Calculated properties

Task: estimate the r²SCAN+D3(BJ) result for monoclinic F$_2$H$_4$P$_2$Sn (C2/m).
Answer: average nearest-neighbor distance at the 2-coordinate P site 1.409 angstrom

Task: estimate the r2SCAN result for CsK3Au2P2 (Pm).
Answer: average nearest-neighbor distance at the 2-coordinate P site 2.403 angstrom